We ran PBEsol at r2SCAN's lattice on Cl on C's site next to interstitial H in 4H-SiC (space group P63mc) (4H polytype, charge +1, C1 symmetry, local vibrational mode: the 3rd highest of 3, a bend or wag of H across its bond to Si) and found that its ν_harm is 1251 cm-1.
When the band of the Si-O stretch of O bonded to C and Si (mixed with the motion of the slab's own bonds; O-C stretch of CH3 bonded to O; 8 modes per cell) on α-cristobalite SiO2(101) with a surface OCH3 density of 4.9 nm⁻² (supercell cross-section 1.6 nm²) is calculated with GGA-PBEsol (remark: such values missed their lab check in r2SCAN+rVV10; less sure, as it couples to atoms that were held), the harmonic vibrational frequency (intensity-weighted average) is 819 cm-1.
When the O-Se pair (O(i)–Se(Si)) in silicon-I (charge +1, Cs symmetry, local vibrational mode: the 2nd highest of 2, mostly of atoms other than the defect's O) is calculated with RPBE at r2SCAN's lattice, the harmonic mode frequency ω (64-site supercell, Brillouin zone sampled at one point) is 621 cm-1.
We ran PBEsol at r2SCAN's lattice on the N-C pair (N(O)–C(O)) in monoclinic hafnium oxide (space group No. 14) (charge +1, at a 3-fold site of O, C1 symmetry, local vibrational mode: the only one, mainly a stretch of N-C) (remark: its lab check passed, but had no case like this) and found that its ν_harm is 1460 cm-1.